Calculated properties

Compound; Symmetry; Case; Theory; Drude plasma frequency [eV]
HfGeTe; P4/nmm; -; r²SCAN+D4, from the optical spectrum; 3.65
HgNb₃S₆; P6̄m2, #187; wavelength: 555, thickness: 200; PBEsol, from the optical spectrum; 3.27
CaYCo₄B₄; P4/mmm, #123; -; r²SCAN, from the optical spectrum; 3.50
K3SrNiGe; P4/nmm; -; r²SCAN, from the optical spectrum; 2.81
Mg2RuGe; F-43m; -; r²SCAN, from the optical spectrum; 5.56
NaMg₂AgP; P4/nmm, #129; -; r²SCAN+rVV10, from the optical spectrum; 2.99
HgTaS₂; P6₃/mmc, #194; wavelength: 633, thickness: 200; PBEsol, from the optical spectrum; 4.07
LuAl₂B₆; P6/mmm, #191; -; r²SCAN, from the optical spectrum; 5.77
SrTl2Sn; P4/mmm; -; r²SCAN, from the optical spectrum; 6.69
Nb₂BTe₂; P3̄m1, #164; wavelength: 633, thickness: 10; r²SCAN, from the optical spectrum; 2.92
ScCuGe; P6̄2m, #189; -; r²SCAN+rVV10, from the optical spectrum; 1.89
Sn3TaS2; R3m; wavelength: 633, thickness: 10; r²SCAN, from the optical spectrum; 5.80
ScPtGa; Pnma; -; r²SCAN, from the optical spectrum; 4.69
Lu2YS4; Cmmm; wavelength: 633, thickness: 10; PBEsol, from the optical spectrum; 4.03
KBr₂; I4/mmm, #139; -; r²SCAN+rVV10, from the optical spectrum; 3.96
Y₂Al; Pnma, #62; wavelength: 633, thickness: 10; PBEsol, from the optical spectrum; 2.29